[r2SCAN meta-GGA] LaMgNiIn₃ in Pmma: colour CIELAB (L*) = 82, colour CIELAB (a*) = 3, colour CIELAB (b*) = 4, colour CIELAB (C*) = 5
[r2SCAN meta-GGA] Fe₉Rh₇ in Pm3̄m: colour CIELAB (L*) = 80, colour CIELAB (a*) = -2, colour CIELAB (b*) = -2, colour CIELAB (C*) = 3
[r2SCAN meta-GGA] Ca₃CuZn₃ in C2/m: colour CIELAB (L*) = 86, colour CIELAB (a*) = 3, colour CIELAB (b*) = 2, colour CIELAB (C*) = 4
[r2SCAN meta-GGA] BaCa₅Mg₆ in Cmmm: colour CIELAB (L*) = 80, colour CIELAB (a*) = -2, colour CIELAB (b*) = -2, colour CIELAB (C*) = 3
[r2SCAN meta-GGA] TbFe4P12 in Im-3: colour CIELAB (L*) = 74, colour CIELAB (a*) = 1, colour CIELAB (b*) = 1, colour CIELAB (C*) = 2
[r2SCAN meta-GGA] ordered Ta₀.₈₁₂₅Nb₀.₁₈₇₅ in Amm2: colour CIELAB (L*) = 70, colour CIELAB (a*) = 9, colour CIELAB (b*) = -4, colour CIELAB (C*) = 10
[r2SCAN meta-GGA] Ag₆Ga₂Al₃ in R3̄m: colour CIELAB (L*) = 90, colour CIELAB (a*) = 0.00, colour CIELAB (b*) = 0.00, colour CIELAB (C*) = 0.00
[r2SCAN meta-GGA] CaPtAu in Imma: colour CIELAB (L*) = 81, colour CIELAB (a*) = 4, colour CIELAB (b*) = 3, colour CIELAB (C*) = 5
[r2SCAN+rVV10] NbNi2TeSe2 in P21/m: colour CIELAB (L*) = 71, colour CIELAB (a*) = -1, colour CIELAB (b*) = -2, colour CIELAB (C*) = 2
[r2SCAN meta-GGA] Ta₄NbGeB₂ in I4/mcm: colour CIELAB (L*) = 76, colour CIELAB (a*) = 2, colour CIELAB (b*) = 2, colour CIELAB (C*) = 3
[r2SCAN meta-GGA] BaCuAg in P6̄m2: colour CIELAB (L*) = 78, colour CIELAB (a*) = 2, colour CIELAB (b*) = 8, colour CIELAB (C*) = 8
[r2SCAN meta-GGA] La₄In₅ in P6₃/mcm: colour CIELAB (L*) = 84, colour CIELAB (a*) = -2, colour CIELAB (b*) = 7, colour CIELAB (C*) = 8
[r2SCAN meta-GGA] Zr2IrGe in P21/m: colour CIELAB (L*) = 75, colour CIELAB (a*) = 1, colour CIELAB (b*) = 3, colour CIELAB (C*) = 3
[r2SCAN meta-GGA] WCr₂Ga in P4/mmm: colour CIELAB (L*) = 79, colour CIELAB (a*) = -3, colour CIELAB (b*) = 2, colour CIELAB (C*) = 3
[r2SCAN meta-GGA] ScZrCu in Fmmm: colour CIELAB (L*) = 83, colour CIELAB (a*) = 4, colour CIELAB (b*) = 8, colour CIELAB (C*) = 9
[r2SCAN meta-GGA] NiPd₄AlP in P4/mmm: colour CIELAB (L*) = 84, colour CIELAB (a*) = 0.00, colour CIELAB (b*) = 6, colour CIELAB (C*) = 6